Simulation summary

r2SCAN meta-GGA gives the Ca_Hf-F_O associate in monoclinic hafnium oxide (O site (3 × Hf, 2.04–2.14 Å), q = -1) a q_Bader(Hf) for one atom 3.1 Å from the defect center of 2.65 e, a q_Bader(O) for one atom 3.1 Å from the defect center of -1.30 e, a q_Bader(O) for one atom 3.3 Å from the defect center of -1.35 e, a q_Bader(Hf) for one atom 3.3 Å from the defect center of 2.63 e, an average partial charge from Bader analysis of 2 oxygen atoms 3.4 Å away from the defect center of -1.35 e and a q_Bader(Hf) for one atom 3.4 Å from the defect center of 2.63 e.